DFT results

VPt2Te6 (P-3m1)
functional: TPSS
density of states within about 0.2 eV of the Fermi level: 0.499 states/eV per atom
spin polarisation near the Fermi level: 62.03 %
largest spin moment on one atom: 1.860 μB

W3N (P6322), at 12 GPa
functional: vdW-DF-cx
density of states within about 0.2 eV of the Fermi level: 0.524 states/eV per atom

Lu3Pb7 (Cmmm)
functional: r²SCAN
remark: doubtful
density of states within about 0.2 eV of the Fermi level: 0.441 states/eV per atom

Sr2PtAl (R3m)
functional: HSE06
density of states within about 0.2 eV of the Fermi level: 0.665 states/eV per atom
mean Fermi velocity: 5.311 10⁵ m/s

MnFeSi2 (P4/mmm)
functional: PBEsol+SOC
density of states within about 0.2 eV of the Fermi level: 0.775 states/eV per atom

CaAuAs (P-6m2)
functional: HSE12s
density of states within about 0.2 eV of the Fermi level: 0.187 states/eV per atom
mean Fermi velocity: 5.623 10⁵ m/s

Ni2Cu2Al3 (I4mm), -2.4% biaxial strain in the (001) plane
functional: r²SCAN
density of states within about 0.2 eV of the Fermi level: 0.306 states/eV per atom
energy relative to the unstrained cell: 5.365 meV/atom
mean in-plane stress, positive in tension: -3.156 GPa

YCoOsGe2 (I-4m2)
functional: AM05
density of states within about 0.2 eV of the Fermi level: 0.458 states/eV per atom

ordered In0.5Ga0.5As0.25Sb0.75 (R-3m), -2.25% uniaxial strain along [0001]
functional: r²SCAN
remark: doubtful
density of states within about 0.2 eV of the Fermi level: 0.565 states/eV per atom

AuAg2Sn4 (C2/m), -1.5% biaxial strain in the (001) plane
functional: GAM
density of states within about 0.2 eV of the Fermi level: 0.380 states/eV per atom

Ni2AsI (R3m), at 0.5 GPa
functional: rev-vdW-DF2
density of states within about 0.2 eV of the Fermi level: 1.089 states/eV per atom
mean Fermi velocity: 2.686 10⁵ m/s

Al2TaC2 (C2/c)
functional: WC
density of states within about 0.2 eV of the Fermi level: 0.257 states/eV per atom